Compound  Symmetry  System  Method  Result
Ni6In2SnSb  P-6m2  Co substituting for Ni (next to 2 In, 6 Ni and 3 Sb), 1 in 24  r²SCAN  electronic density of states near the Fermi level (within about 0.4 eV) 0.612 states/eV per atom
NbPtGe(010) surface  P2₁/m, No. 11  5.8 Å film  GGA-PBEsol  vacuum work function 4.68 eV
ordered Ta₀.₅Nb₀.₅W  P4/mmm, No. 123  -  r²SCAN  electronic density of states near the Fermi level (within about 0.4 eV) 0.741 states/eV per atom
Ti₅WRu₄  P4/mmm, No. 123  -  optB88-vdW  calculated band gap 0.00 eV
Ba₂LaRh(100) surface  P4/nmm, No. 129  8.2 Å film  HSE  calculated band gap 0.00 eV
HgInPSe(112̄0) surface  R3m, No. 160  8.4 Å film  HISS  calculated lowest direct bandgap 1.996 eV
BaTiO₃  C222₁, No. 20  H atom occupying an O lattice site (site 5 of 5), 1 in 18  r²SCAN  a-axis lattice constant 5.755 Å; b 9.939 Å; c 13.99 Å; average distance from the dopant site to its 2 nearest neighbors 2.176 Å; ΔV_atom/V_atom 0.141 %
ZrSn₃S₅BrTe₂  Cm, No. 8  far pair  GGA-PBEsol  electronic density of states near the Fermi level (within about 0.4 eV) 0.281 states/eV per atom; pair binding energy (negative = bound) 0.049 eV
NbW₆  C2/m, No. 12  -  r²SCAN  a-axis lattice constant 7.813 Å; b 4.505 Å; c 6.950 Å; calculated density 17.51 g/cm3; nearest-neighbor distance averaged over all atoms 2.740 Å; average distance from W to its 8 nearest neighbors 2.759 Å
ordered Hf₂CoNiSi₀.₅Ge₃.₅  Cm, No. 8  -  r²SCAN  enthalpy of formation -0.36 eV atom⁻¹
Ti₈GaC₄  I4/m, No. 87  -  DFT-LDA  electronic density of states near the Fermi level (within about 0.4 eV) 0.629 states/eV per atom
ScCuOS  R3̄m, No. 166  -  r²SCAN  calculated largest energy gap near the Fermi level 1.382 eV; calculated energy gap between occupied and unoccupied states 1.382 eV